Calculated properties

Cs2SnSe3 in #12
functional: HSE06+D3
energy of formation: -1.1 eV per atom

Zr2Ni21B6 in #225
functional: r2SCAN
energy of formation: -0.4 eV per atom

Fe5Ni6Si in #47
functional: r2SCAN
energy of formation: -0.2 eV per atom

Rb2PbO2 in P-1
functional: r2SCAN
energy of formation: -1.4 eV per atom

Ba3In2O5ClF in I4mm
functional: r2SCAN
energy of formation: -2.6 eV per atom

BaLaAlO4 in #19
functional: r2SCAN
energy of formation: -3.4 eV per atom

TiFe7 in #229
functional: r2SCAN
energy of formation: -0.1 eV per atom

CoAl6Pb2 in #189
functional: r2SCAN
energy of formation: 0.1 eV per atom

Ti7SnV16O32 in I-42m
functional: r2SCAN+U
energy of formation: -2.6 eV per atom

ZnIn2SnP4 in #82
functional: r2SCAN
energy of formation: -0.3 eV per atom

TiAg3 in P4/nmm
functional: PBEsol
energy of formation: 0.0 eV per atom

FeSi-type TcSi
functional: r2SCAN
energy of formation: -0.5 eV per atom